Computed values

Calculations on an additional lithium atom in the amorphous Ru50Zr50 matrix (initially placed in the largest voids and relaxed, averaged over sites) with r2SCAN (remark: a learned potential made the glass) yield a Bader effective charge of Li at the easiest hop's saddle, positive for electron loss of 0.81 e, a V_B(Li) at the TS of the lowest-E_a hop of 3.1 Å^3, a Li magnetic moment at the saddle point of the easiest hop of 0 μ_B and a Li nearest-neighbor distance in the transition state of the easiest hop of 2.41 Å.
Calculations on Li substituting for Ta in amorphous Ta39Al14N47 (mean of the per-site values) with r2SCAN (remark: a learned potential made the glass) yield a Bader charge of Li of 0.88 e, a Li Bader volume of 3.2 Å^3, a Li magnetic moment of 0 μ_B and a shortest interatomic distance from Li of 2.07 Å.
With r2SCAN, we obtain for Li diffusing by the vacancy mechanism in MoC (space group P-6m2) (substitutional on the Mo site, paired with V_Mo) a Bader charge of Li in the lowest-energy configuration of 0.86 e, a Li magnetic moment in the lowest-energy configuration of 0 μ_B, a ground-state relaxation volume of -0.2 Å^3, a d_min(Li-C) in the lowest-energy configuration of 2.35 Å and a d_min(Li-Mo) in the lowest-energy configuration of 2.87 Å.
With r2SCAN, we obtain for an additional lithium atom in the amorphous W36Si14N50 matrix (initially placed in the largest voids and relaxed, averaged over sites) (remark: a learned potential made the glass) a Bader effective charge of Li at the easiest hop's saddle, positive for electron loss of 0.86 e, a V_B(Li) at the TS of the lowest-E_a hop of 2.9 Å^3, a Li magnetic moment at the saddle point of the easiest hop of 0 μ_B and a Li nearest-neighbor distance in the transition state of the easiest hop of 1.86 Å.